crystal & case & functional & remark & mean effective coordination number (ECoN) of Sc & average length of the bonds formed by scandium [angstrom] & mean Sc Bader charge [e] & smallest scandium–scandium spacing [angstrom] & closest Sc-to-O-vacancy distance [angstrom] & bond-vector change averaged over bonds far from the dopants [angstrom] \\
\hline
substrate-free Hf₀.₅Zr₀.₅O₂ film with a thickness of 6 cation layers, cut parallel to the (100) plane of the polar Pca21 crystal & P along c, Hf and Zr in alternate planes, 1×2 periodicity, bare slab, doping 2 Sc_Hf and 1 V_O per 51 Å², dopant sites in the first cation layer at the face with the lower vacuum level before doping & r2SCAN+rVV10 & not checked against measurements & 4.05 & 1.985 & 2.04 & 3.69 & 2.42 & 0.01 \\